c-indium(III) oxide, C_O-F_O, charge 0, spin 1/2, about C1 symmetry, nucleus: In with 1 C at 2.11 Å and 4 O at 2.14 to 2.28 Å, 2.11 Å from the atom with the most spin | PBEsol on HSE06 geometries (remark: this charge is never the stable one; the isotropic part lacks core polarization) | isotropic ¹¹⁵In hyperfine coupling a: -221 MHz | axial ¹¹⁵In hyperfine coupling b (A∥ = a + 2b): 8.86 MHz
zinc-blende indium(III) phosphide, S_P-V_In, charge 0, spin 1, about Cs symmetry, nucleus: In with 4 P at 2.55 to 2.57 Å, 2.55 Å from the atom with the most spin, mean of 2 alike | PBEsol on HSE06 geometries (remark: the ground state is unsure; the isotropic part lacks core polarization) | isotropic ¹¹⁵In hyperfine coupling a: -32.9 MHz | axial ¹¹⁵In hyperfine coupling b (A∥ = a + 2b): 1.62 MHz